Computed values

* C35H38O5 (P1, #1): r2SCAN+rVV10 electron density of states mass 18 m_e, effective density of conduction states at 300 K 1.9e+21 per cm³, distance to the next conduction band 0.32 eV, hole mass 16 m_e, hole density of states mass 10 m_e, effective density of valence states at 300 K 8.4e+20 per cm³